Calculated properties

HgSeS2 (C2/c) by DD-RSH-CAM with spin-orbit coupling -> calculated band-gap energy 1.90 eV
Li$_4$NiSbO$_6$ (C2, No. 5) by r2SCAN+U -> calculated band-gap energy 1.00 eV
CeMgF$_6$ (Fm-3m, No. 225) by HSE -> calculated band-gap energy 5.26 eV
K2Ca3Ge8 (C2/m) by r²SCAN -> calculated band-gap energy 0.90 eV
Li$_3$Ru$_6$Zn$_2$P$_6$ (I4/mmm, No. 139) by r²SCAN -> calculated band-gap energy 0.00 eV
potassium borohydride (F-43m, No. 216) by DD-r2SCANH -> calculated band-gap energy 10.13 eV
Ca$_6$TeI$_{10}$ (P-1, No. 2) by r2SCAN+rVV10 -> calculated band-gap energy 3.27 eV
Sr$_2$Ni$_3$ (P-3m1, No. 164) by r²SCAN -> calculated band-gap energy 0.00 eV
quartz-type germanium dioxide by HSE -> calculated band-gap energy 5.47 eV; vs measured: band gap = 6.6 eV (hexagonal, quartz type)
MnSbO$_4$ (I4$_1$md, No. 109) by r2SCAN+U -> calculated band-gap energy 0.00 eV
Li$_2$Co$_3$MnO$_8$ (R-3m, No. 166) by r2SCAN+U -> calculated band-gap energy 1.34 eV
NaAcSe2 (P-3m1) by HSE -> calculated band-gap energy 3.12 eV
Rb$_2$CuBi (Cmcm, No. 63) by HSEsol -> calculated band-gap energy 1.24 eV
lithium hydroxide (P4/nmm, No. 129) by HSE -> calculated band-gap energy 5.97 eV
Cd$_3$SnAs$_2$Te$_2$ (Pmc2$_1$, No. 26) by HSE -> calculated band-gap energy 0.48 eV
BaCaZr$_2$O$_6$ (R3, No. 146) by r²SCAN -> calculated band-gap energy 4.40 eV
KTl$_2$GaF$_6$ (R-3, No. 148) by HSE -> calculated band-gap energy 5.76 eV
CsAuO (Cmcm) by HSE -> calculated band-gap energy 2.40 eV
O1-cobalt dioxide (P-3m1, No. 164) by r²SCAN -> calculated band-gap energy 0.30 eV
YAuO$_2$ (P6$_3$/mmc, No. 194) by r2SCANh -> calculated band-gap energy 3.66 eV
TmLuO$_3$ (R32, No. 155) by HSE (remark: 4f levels left out) -> calculated band-gap energy 5.94 eV
Lu$_2$BiO$_3$F$_3$ (Imm2, No. 44) by HSE -> calculated band-gap energy 5.06 eV
KAu$_3$S$_2$ (P6$_3$mc, No. 186) by HSEsol -> calculated band-gap energy 2.87 eV
CsRb3AuI3 (Pm-3m) by HSE -> calculated band-gap energy 3.96 eV